Task: estimate the r2SCAN+rVV10 result for a surface O atom (bonded to Si, and to Si of the adsorbate; 0.2 Å below the adsorbate-free surface's top heavy atom) beside reacted SiF2 (inserted into a surface Si-O bond) on amorphous SiO₂ with a surface OH density of 4.1 nm⁻² (areal coverage of 0.69 per square nanometer) (remark: one small patch, and a learned potential made the glass; the surface is metastable, as it has a lower form; other products may be lower).
Answer: O–Si bond length 1.62 Å and length of the O-Si bond to the adsorbed species 1.63 Å